Calculated properties

1. gas-phase reaction SiI(CH3)3 → SiI(CH3)2 + CH3: ωB97M-V//PBE0-D3(BJ) (remark: not checked against measurements) ΔrH(298 K) 389.0 kJ mol⁻¹
2. InGaZnO4 quenched into the amorphous state at 3 K ps⁻¹, O atom (bonded to 2 In, 1 Ga and 1 Zn; 2.97 Å from the defect) at an O vacancy holding one H (charge -1; as H on metal; the missing O was bonded to 2 In and 1 Ga; nearest metals Ga at 1.7 Å, In at 1.8 Å, In at 2.2 Å, Ga at 3.3 Å and Zn at 3.5 Å): LAK on r2SCAN geometries (remark: such values missed their lab check; a learned potential made the glass; it may ionize in a larger cell; metals trap two of the electrons, and in HSE06 such forms are almost never as stable as charge +1; the sign means little, as η is near 1) ¹⁷O quadrupole coupling constant (C_Q) -2.43 MHz
3. gas-phase reaction GeCl3(NHiPr) → GeCl3(NH2) + propene: ωB97M(2)//PBE0-D3(BJ) (remark: not checked against measurements) one-step activation enthalpy at 298 K 288.3 kJ mol⁻¹
4. amorphous SiO2 with 4.1 OH per nm², H2 adsorbed on a full inhibitor layer of trimethoxy(phenyl)silane (bound by SiPh(OMe)3 + H* → SiC8H11O2* + CH4O; 2.1 per nm²), 1.45 nm² cell: transition-state theory on rev-vdW-DF2//r2SCAN+rVV10 (remark: r2SCAN+rVV10 missed its lab check on layers' densities and losses; one patch of a glass that a learned potential made; the slab has a lower form) log10(k_des/s⁻¹) for molecular desorption at 150 °C 12.5, log10(k_des/s⁻¹) for molecular desorption at 250 °C 12.4, log10(k_des/s⁻¹) for molecular desorption at 350 °C 12.3, log10(k_des/s⁻¹) for molecular desorption at 450 °C 12.2
5. a-InGaZnO (In:Ga:Zn = 4:2:3), O atom (bonded to 3 In and 1 Zn; 3.19 Å from the defect) at interstitial H (charge -1; as H on metal; nearest metals Zn at 1.7 Å, Zn at 1.8 Å, In at 2.4 Å, In at 3.2 Å and Ga at 3.2 Å): LAK on r2SCAN geometries (remark: such values missed their lab check; a learned potential made the glass; usually not the lowest form at this charge; includes a lasting rearrangement of the glass) ¹⁷O quadrupole coupling constant (C_Q) 2.55 MHz
6. α-alumina [R-3c], Fe interstitial, charge +1, spin 3/2, about Ci symmetry, nucleus: O with 4 Al at 1.88 to 2.04 Å and 1 Fe at 2.06 Å, 2.06 Å from the atom with the most spin, mean of 4 alike: hybrid DFT (HSE06) isotropic ¹⁷O hyperfine constant A_iso -12.9 MHz, anisotropic part b of the ¹⁷O hyperfine interaction (A∥ = a_iso + 2b) -2.36 MHz, CQ(¹⁷O) 1.60 MHz, η_EFG 0.45, spin density integrated over the atom's Voronoi cell 0.042 electrons, net s-electron spin within the atom's projector augmented-wave sphere 0.004 electrons
7. Sr and Zr co-doped wurtzite GaN (12.5% and 12.5% of cation sites, respectively), stress-free, one quasi-random Ga36Sr6Zr6N48 cell: DFT (LDA) (remark: not checked against measurements) k_t² 3.4 %
8. bare monoclinic HfO2(001), ordered monolayer of the alcohol C4H10O (R-OH → RO* + H*, R = butyl, H* on a surface anion), 2.53 molecules per nm², 2 per cell: BEEF-vdW on rev-vdW-DF2 geometries (remark: not checked against measurements) SAM formation energy per molecule vs the unfunctionalized surface and gas-phase precursor (negative if exothermic) -1.91 eV
9. clean AlN(10-10) slab, C atom (in CH3; bonded to 3 H, and to Al of the surface; one of 2 alike) of reacted InMe3 (split into CH3In (on N) and 2 × CH3 (on Al)), coverage 1.08 per nm²: r2SCAN on r2SCAN+rVV10 geometries (remark: other products may be lower) ground-state partial charge on C from Bader analysis -0.68 e, Bader charge on core-ionised C, counting the hole's positive charge -1.33 e, Bader electrons gained by the adsorbate upon core-hole creation (overestimates the charge transfer) 0.20, full span of initial-state C 1s XPS shifts within the set of like atoms (highest − lowest) 0.20 eV
10. sinoite (disilicon dinitride oxide), Cu replacing Si, charge 0, spin 3/2, about C1 symmetry, nucleus: Si with 1 O at 1.61 Å and 3 N at 1.71 to 1.77 Å, 3.16 Å from the atom with the most spin: hybrid DFT (HSE06) (remark: the isotropic part lacks core polarization) isotropic HFCC of ²⁹Si 7.95 MHz, b(²⁹Si) (A∥ = a + 2b) -0.41 MHz
11. beta-silicon nitride, Pb replacing Si: r2SCAN with HSE06 band edges maximum stable charge state, q_max 0.00 e, lowest stable charge state q -2 e
12. the gas-phase ligand exchange BBr3 + Zn(C2H5)2 → BBr2CH2CH3 + Zn(C2H5)Br: ωB97M-V//ωB97X-D3(BJ) (remark: not checked against measurements) activation enthalpy at 298 K relative to the separated reactants on the singlet surface 6.8 kJ mol⁻¹
13. Σ43 (335)[1-10] symmetric tilt grain boundary in CsCl-type NiAl: DFT-PBEsol (remark: not checked against measurements; a lower structure may exist; the cut leaves faces that lie above the crystal's plain ones; may depend on the cell's size) work of separation (W_sep) 3.82 J/m²
14. aqueous conversion of [Fe(C2H3O2)(H2O)5]²⁺ (octahedral, sextet, ligand bound by 1 carboxyl O) to [Fe(C2H3O2)(H2O)4]²⁺ (octahedral, sextet, ligand bound by 2 carboxyl O), balanced by liquid water; ligand, in any protonation state: acetate: PBE0-D3(BJ)/SMD//B3LYP-D4 with no outer waters (remark: not checked against measurements) standard Gibbs energy difference (products − reactants) at 25 °C 12.0 kJ mol⁻¹
15. EtCp adsorbed on Ru(0001): rev-vdW-DF2 shortest H–Ru bond length between adsorbate and surface 1.93 Å, shortest C–Ru bond length between adsorbate and surface 2.16 Å, longest carbon-carbon bond length in the adsorbate 1.52 Å, length of the C–H bond in the adsorbed state 1.16 Å
16. non-crystalline In-Ga oxide of metal composition In:Ga = 1:5, O atom (bonded to 3 Ga; 3.64 Å from the defect) at interstitial H (charge +1; as a hydroxyl; nearest metals Ga at 2.4 Å, Ga at 2.5 Å, In at 2.7 Å, Ga at 2.8 Å and Ga at 3.0 Å): LAK on r2SCAN geometries (remark: such values missed their lab check; a learned potential made the glass) ¹⁷O quadrupole coupling constant (C_Q) 3.66 MHz